At the Meep, on r2SCAN with the gap of HSE06 level, Lu1 O6 Ta1 Ti1 (space group Pna21, No. 33) shows a WGP extinction ratio at 193 nm of 31.9 dB and a pass-axis transmittance of the wire grid at 193 nm of 26 %. At the Meep, on r2SCAN with the gap of HSE06 level, Ba2 Re6 S11 (space group R-3c, No. 167) shows a WGP extinction ratio at 193 nm of 27.8 dB and a pass-axis transmittance of the wire grid at 193 nm of 29 %. At the Meep, on r2SCAN+U with the gap of HSE06 level, Cu2 O12 Ta2 Ti2 Zn1 (space group P1, No. 1) shows a WGP extinction ratio at 193 nm of 36.0 dB and a pass-axis transmittance of the wire grid at 193 nm of 24 %. At the Meep, on r2SCAN level, Pt5 Ru1 (space group P4/mmm, No. 123) shows a WGP extinction ratio at 193 nm of 10.6 dB and a pass-axis transmittance of the wire grid at 193 nm of 23 %. According to Meep, on r2SCAN, Cu3Au-type Ni3Pt has a WGP extinction ratio at 193 nm of 15.2 dB and a pass-axis transmittance of the wire grid at 193 nm of 25 %. At the Meep, on r2SCAN level, Ca1 Dy1 Ni3 O1 P3 (space group P4/nmm, No. 129) shows a WGP extinction ratio at 193 nm of 37.0 dB and a pass-axis transmittance of the wire grid at 193 nm of 28 %. At the Meep, on r2SCAN level, PtB (platinum monoboride) (space group P-3m1, No. 164) shows a WGP extinction ratio at 193 nm of 26.0 dB and a pass-axis transmittance of the wire grid at 193 nm of 28 %. According to Meep, on r2SCAN+rVV10 with the gap of HSE06, Ge3 Li1 N4 (space group Aea2, No. 41) has a WGP extinction ratio at 193 nm of 32.1 dB and a pass-axis transmittance of the wire grid at 193 nm of 24 %. At the Meep, on r2SCAN with the gap of HSE06 level, AgTaO3 (silver tantalate) (space group R-3c, No. 167) shows a WGP extinction ratio at 193 nm of 38.7 dB and a pass-axis transmittance of the wire grid at 193 nm of 25 %. At the Meep, on r2SCAN level, FePdP (space group P4/nmm) shows a WGP extinction ratio at 193 nm of 25.2 dB and a pass-axis transmittance of the wire grid at 193 nm of 28 %. According to Meep, on r2SCAN with the gap of HSE06, Ca1 O4 Sb2 (space group P42/mbc, No. 135) has a WGP extinction ratio at 193 nm of 21.4 dB and a pass-axis transmittance of the wire grid at 193 nm of 35 %. According to Meep, on r2SCAN+rVV10 with the gap of HSE06, Bi1 Mn1 O6 Sb1 (space group P312, No. 149) has a WGP extinction ratio at 193 nm of 37.6 dB and a pass-axis transmittance of the wire grid at 193 nm of 25 %. According to Meep, on r2SCAN, Ac2 As1 I2 (space group R-3m, No. 166) (gap: HSE06, wavelength: 193, period: 100, width: 30, height: 150) has a WGP extinction ratio at 193 nm of 25.8 dB and a pass-axis transmittance of the wire grid at 193 nm of 28 %. According to Meep, on r2SCAN, Ca1 O6 Sb1 Sr2 (space group P21/c, No. 14) has a WGP extinction ratio at 193 nm of 11.5 dB and a pass-axis transmittance of the wire grid at 193 nm of 52 %. According to Meep, on r2SCAN, C1 Hf3 N1 (space group R-3, No. 148) has a WGP extinction ratio at 193 nm of 27.1 dB and a pass-axis transmittance of the wire grid at 193 nm of 28 %. At the Meep, on r2SCAN with the gap of HSE06 level, H5 Ho1 Ni1 Sr1 (space group P21/m, No. 11) shows a WGP extinction ratio at 193 nm of 45.4 dB and a pass-axis transmittance of the wire grid at 193 nm of 27 %.